* Ca2Al2Se5 (space group No. 164), biaxially strained by +1.5% in the (0001) plane, cell otherwise fixed: rMS-RPBEl calculated E_gap 1.22 eV
* VSTe (space group R-3m): vdW-DF-cx calculated E_gap 0.00 eV
* PdSi2 (space group No. 140), in the unit cell of CoSi2: DFT-LDA calculated E_gap 0.00 eV
* BeZnSe2 (space group P-4m2), +2% uniaxial strain along [001], other dimensions held: DFT (PBEsol) calculated E_gap 2.23 eV
* AgAlTe2 (space group P3m1): LC-ωPBE calculated E_gap 4.84 eV; vs observed: AgAlTe2 (chalcopyrite, I-42d): band gap = 2.27 eV (300 K)
* Ni4Se3O (space group No. 121): HSE06 hybrid DFT (remark: doubtful) calculated E_gap 0.92 eV
* LiTlS (space group No. 156): GW (G₀W₀@HSE06) calculated E_gap 2.49 eV
* rhombohedral potassium niobium oxide (space group No. 160), +0.5% uniaxial deformation along [1-100]: vdW-DF2 (remark: doubtful: the cells may differ in a second way, such as a distortion that only some of them made, so their differences needn't come from the stated change) calculated E_gap 2.30 eV
* NbTiCN (space group No. 160), at 7.5 GPa: HSE06 hybrid DFT calculated E_gap 0.00 eV
* Ag2ZnPbTe4 (space group No. 121), at 2 GPa: HSE06 hybrid DFT calculated E_gap 0.00 eV
* CsBrF2 (space group No. 58), at 8 GPa: DFT (PBEsol) calculated E_gap 3.15 eV
* ordered Mg0.25Cd0.75S0.5Se0.5 (space group No. 160): HSE06 hybrid DFT calculated E_gap 0.95 eV
* ordered Mg0.5Zn0.5O (space group No. 160), (0001) biaxial strain, ε = -1%: PBEsol+D3 calculated E_gap 1.59 eV; vs observed: Mg0.5Zn0.5O (alloy): band gap = 4.5 eV (film)
* Ba2AlNbO6 (barium aluminum niobate) (space group No. 225): MN12-L calculated E_gap 3.72 eV
* ordered GaSb0.4As0.6 (space group No. 119): B1WC calculated E_gap 0.74 eV; vs observed: GaSb0.4As0.6 (alloy, F-43m): band gap = 0.95 eV (298 K, E0 transition; flash-evaporated films and bulk samples, optical measurement)
* Cs4TlI4Cl (space group No. 79), uniaxial strain ∥ [100]: +1.6%, transverse dimensions constant: r2SCAN meta-GGA calculated E_gap 4.18 eV
* ScRhFeCd (space group No. 216): HISS calculated E_gap 0.00 eV
* MgSeO4 (magnesium selenate) (space group No. 31): HSE06 hybrid DFT calculated E_gap 5.43 eV
* HRhO2 (space group No. 31): HSE12 calculated E_gap 3.15 eV
* ordered Cd0.5Zn0.5Se0.5Te0.5 (space group No. 25), biaxially strained by +3% in the (001) plane, cell otherwise fixed: DFT-LDA calculated E_gap 0.20 eV
* Sr2SH2 (space group No. 164): r²SCANh calculated E_gap 2.82 eV
* RbAgBr2 (space group No. 166), in the unit cell of RbKBr2: evGW0@r²SCAN calculated E_gap 4.55 eV
* KLiBeTe2 (space group No. 156): vdW-DF3-opt2 calculated E_gap 1.62 eV
* W3MoS5Se3 (space group P3m1), +1.6% uniaxial strain along [11-20]: B3LYP calculated E_gap 1.35 eV